First-principles data

r²SCAN+rVV10//rev-vdW-DF2 predicts that the reaction Rh(cyclo[CH2CH2CHCHCH2CHCHCH])(Cp)* → Rh(Cp)* + cyclo[CH2CH2CHCHCH2CHCHCH]* on Rh(211) (remark: the same calculation in rev-vdW-DF2 missed its lab check; an adsorbate's ring lies on the surface, and has nearly left its metal; the slab's lower magnetic state isn't used) has a barrier height from the adsorbed reactant to the transition state of 0.21 eV.